Simulation summary

AM05 run on L12 Pd3Sn [Pm-3m], +1.2% biaxial strain in the (001) plane finished: lowest zone-center optical phonon frequency (negative if imaginary) = 106.4 cm⁻¹
PET-MAD-S 1.6 (machine-learned potential) run on tetragonal Ca2SbH [P4/nmm, No. 129] finished: lowest zone-center optical phonon frequency (negative if imaginary) = 69.35 cm⁻¹
rVV10 run on monoclinic TeBr3 [Cm, No. 8], at 0.5 GPa finished: lowest zone-center optical phonon frequency (negative if imaginary) = 34.50 cm⁻¹
DFT-PBEsol run on tetragonal HgZnSi2Bi4 [I-4, No. 82] finished: lowest zone-center optical phonon frequency (negative if imaginary) = 11.61 cm⁻¹